1. C2 Ca1 N2 Se2 (space group C2/c), [010] axis strained uniaxially by +1.2%: HSE06+BSE lowest direct exciton binding energy 1.021 eV, refractive index at 589 nm including excitonic effects 2.192
2. Cu3SbS4 (space group P-43m): optB88-vdW density of states N(E) averaged over approximately E$_F$ ± 0.2 eV 0.430 states/eV per atom, G$_H$ 18.04 GPa, Hill-averaged Young's modulus 49.69 GPa, c$_{11}$ 86.17 GPa, c$_{12}$ 58.13 GPa, c$_{44}$ 21.35 GPa
3. Mo1 Nb2 Ni1 (space group P4/mmm): MACE-MPA-0 (machine-learned potential) G$_H$ 51.47 GPa, Hill-averaged Young's modulus 141.5 GPa, c$_{11}$ 283.7 GPa, c$_{12}$ 150.1 GPa, c$_{13}$ 140.1 GPa, c$_{33}$ 260.3 GPa
4. Pd2GeSb (space group Pmc21): GGA-PBEsol (remark: without LO-TO splitting) top zone-centre optical mode 207 cm⁻¹